Simulation summary

amorphous gallium zinc oxide with an atomic Ga:Zn ratio of 1:1, Zn atom (bonded to 5 O at 1.92 to 2.36 Å), defect-free, quenched sample 4 / LAK on r2SCAN geometries (remark: such values missed their lab check; a learned potential made the glass) / quadrupole coupling C_Q of ⁶⁷Zn: 16.8 MHz
(101) facet of SiO$_2$ in the α-cristobalite phase capped with 4.9 Cl per nm², surface Cl atom (bonded to Si, and to Al of the adsorbate; level with the adsorbate-free surface's top heavy atom) beside reacted AlMe2Cl (split into CH3AlCl2 (with Cl from the slab, on Cl) and CH3 (on Si)), coverage 0.61 per nm² / r2SCAN on r2SCAN+rVV10 geometries (remark: other products may be lower) / Bader charge of Cl (ground state): -0.78 e / Bader charge of Cl (with the core hole, counting its charge): -0.03 e
the gas-phase ligand exchange Al(CH3)F2 + Al(CH3)3 → Al(CH3)2F + Al(CH3)2F / ωB97X-D3(BJ) / Al-C distance (new bond in the product): 1.94 Å / Al-C Mayer bond order (new bond in the product): 1.09 / Al-F distance (new bond in the product): 1.67 Å / Al-F Mayer bond order (new bond in the product): 1.06 / Hirshfeld charge on the Al in the product: 0.65 e
Co solute at the Σ9 (114)[1-10] STGB in fcc Rh, substituting for Rh, 3.26 solute atoms per nm² / PBEsol + Landauer transport (remark: the same calculation in r2SCAN missed its lab check on pure metals' clean boundaries; the functionals differ widely on the added resistance; what a magnetic solute adds depends strongly on the functional; may not be converged) / specific resistance added to the clean boundary's: 0.037 fΩ m² / specific resistance: 0.456 fΩ m² / mean electron reflection probability: 51.8 % / Landauer conductance per area: 1.136 ×10¹⁵ S/m²
amorphous oxide with a metal composition of In:Ga:Zn = 1:3:6, O atom (bonded to 3 Zn; to 4 Zn without the defect; 3.97 Å from the defect) at interstitial H (charge +1; as a hydroxyl; nearest metals Zn at 2.4 Å, Zn at 2.4 Å, Zn at 2.5 Å, Ga at 2.6 Å and Zn at 2.6 Å) / HSE06 on r2SCAN geometries (remark: such values missed their lab check; a learned potential made the glass) / quadrupole coupling C_Q of ¹⁷O: 3.05 MHz
Si(111), with one OH on each top Si atom, reaction O-H* + Ti(NMe2)4 → O-Ti(NMe2)3* + HNMe2 (first ligand exchange), 1.15 nm² cell / HSE06-D3(BJ)//r2SCAN+rVV10 with a ωB97M-V cluster correction (remark: not checked against measurements) / adsorption energy before reaction (negative if bound): -0.74 eV / reaction energy (from the separated reactants to the separated products): -1.33 eV / reaction energy (from the separated reactants to the adsorbed products, before desorption): -1.79 eV / desorption energy of the gaseous product: 0.46 eV
ordered AlSb$_{0.125}$As$_{0.875}$ (F-43m), Rh substitutional on Al (Rh$_{\mathrm{Al}}$), an ordered alloy, on the 16e site with 3 As + 1 Sb neighbours at a mean 2.49 Å / G0W0 from r2SCAN + r2SCAN relaxation energies (remark: less sure for a partly filled d or f shell; a charge may not be stable; not converged with the cell's size; not checked against measurements) / transition level above valence band (+2/+1): 0.21 eV
CuCl (110) surface, ligand transfer Cl* + HBr → Br* + HCl, which hands Br to a top Cu atom (originally bonded to 3 Cl), 1.60 nm² cell / r2SCAN+rVV10 (remark: the whole slab distorted, so it may not be the real surface) / zero-point correction to the activation barrier (from the adsorbed state): -0.04 eV / zero-point correction to the transition-state energy (relative to the separated reactants): 0.00 eV / zero-point correction to the adsorption energy before reaction: 0.04 eV / zero-point correction to the reaction energy (from the separated reactants to the separated products): 0.01 eV